ScZrSi₂As₂ (P4mm) by r2SCAN-L → electronic density of states near the Fermi level (within about 0.4 eV) 0.532 states/eV per atom